PBEsol predicts that Ca₃Pt₂Ge₃ (P2₁/m) has a density of states within about 0.4 eV of the Fermi energy of 0.498 states/eV per atom.
PBEsol predicts that a V_Ag⁰ center (next to 6 Ca and 3 Sr) in SrCa₄Ag₂ (P2₁/m) (28-atom cell) has a density of states within about 0.4 eV of the Fermi energy of 0.911 states/eV per atom.
PBEsol predicts that a Fe_Ge⁰ center in La₂Fe₂GeSi (P4mm) (24-atom cell) has a density of states within about 0.4 eV of the Fermi energy of 0.970 states/eV per atom, a spin polarisation near the Fermi level of -3.44 %, a total spin moment per cell of 2.861 μB and a largest local spin magnetic moment μ_spin of 2.110 μB.
TASK predicts that a W_Al center in CsCl-type nickel monoaluminide (1 in 16) has a density of states within about 0.4 eV of the Fermi energy of 0.460 states/eV per atom.
r2SCAN gives a neutral Nb vacancy (site 4 of 4) in TaNb7N5 (Amm2) (26-atom cell) a density of states within about 0.4 eV of the Fermi energy of 0.437 states/eV per atom.
HSE06 predicts that a V_Sb⁰ center (5-fold site) in Sr₂YRh₄Sb₃ (P4̄m2) (30-atom cell) has a density of states within about 0.4 eV of the Fermi energy of 0.467 states/eV per atom.
PBEsol gives Sc substituting for Zr in Mg3ZrCu4 (R-3m) (1 in 4) a density of states within about 0.4 eV of the Fermi energy of 0.446 states/eV per atom.
r2SCAN gives a Bi_Sc center (14-fold site) in Sc₃GeN (Cmcm) (1 in 18) a density of states within about 0.4 eV of the Fermi energy of 0.606 states/eV per atom.
r2SCAN gives a neutral Ga-on-Si antisite in RuCoGaSi (F-43m) (32-atom cell) a density of states within about 0.4 eV of the Fermi energy of 0.386 states/eV per atom.
BEEF-vdW predicts that a Ge_Sb center (next to 6 Zr) in HfZrBiSb (P3̄m1) (1 in 8) has a density of states within about 0.4 eV of the Fermi energy of 0.431 states/eV per atom.
r²SCAN+rVV10 predicts that a neutral Au vacancy (site 3 of 3) in Sr2MgAu4Ge3 (P-4m2) (30-atom cell) has a density of states within about 0.4 eV of the Fermi energy of 0.401 states/eV per atom.
LDA predicts that a S_Te center (10-fold site) in Tl₅Te₃ (I4/mcm) (1 in 12) has a density of states within about 0.4 eV of the Fermi energy of 0.341 states/eV per atom.
HSE06 predicts that a Ti_Ag⁰ center (4-fold site) in Ti₃Ag₃S₈ (R3̄m) (28-atom cell) has a density of states within about 0.4 eV of the Fermi energy of 0.286 states/eV per atom.
HSEsol predicts that a neutral In-on-Sb antisite (4-fold site) in Ca2Pd4InSb3 (P-4m2) (30-atom cell) has a density of states within about 0.4 eV of the Fermi energy of 0.400 states/eV per atom.
TM gives Ti₅Ge₃ (P6₃/mcm) a density of states within about 0.4 eV of the Fermi energy of 0.728 states/eV per atom.
r²SCAN+rVV10 gives a Li_Cu center in Ti₂FePt₂CuAl₂ (P4̄m2) (1 in 4) a density of states within about 0.4 eV of the Fermi energy of 0.454 states/eV per atom, a spin polarisation near the Fermi level of 8.51 %, a total spin moment per cell of 7.024 μB and a largest local spin magnetic moment μ_spin of 2.122 μB.
PBEsol gives Ga substituting for Sb (6-fold site) in KV3Sb5 (P6/mmm) (1 in 15) a density of states within about 0.4 eV of the Fermi energy of 0.559 states/eV per atom.
r²SCAN-L gives CaNbIr2Zn (F222) a density of states within about 0.4 eV of the Fermi energy of 0.533 states/eV per atom.
r²SCAN+D3(BJ) gives a Te_Hf⁰ center in Hf₂NbTe₂ (I4/mmm) (25-atom cell) a density of states within about 0.4 eV of the Fermi energy of 0.471 states/eV per atom.
SOGGA11 predicts that Sr3CaPt2Pd (R3m) has a density of states within about 0.4 eV of the Fermi energy of 0.375 states/eV per atom and a ΔE_mix vs. R3̄m Ca₄Pt₂Pd and R3̄m Sr₄Pt₂Pd of 18.49 meV per atom.
r²SCAN+SOC predicts that a V_Mg⁰ center in Mg₂Zr₂Ti (I4/mmm) (65-atom cell) has a density of states within about 0.4 eV of the Fermi energy of 0.721 states/eV per atom.
SG4 gives a neutral C interstitial in Ta2Nb4C3N3 (P-3m1) (48-atom cell) a density of states within about 0.4 eV of the Fermi energy of 0.319 states/eV per atom.
AM05 predicts that Nb₆CN₂ (P312) has a density of states within about 0.4 eV of the Fermi energy of 0.372 states/eV per atom.
PBEsol gives a Nᵢ⁰ center in Au₂Ag₇InSn₂ (P3m1) (48-atom cell) a density of states within about 0.4 eV of the Fermi energy of 0.285 states/eV per atom.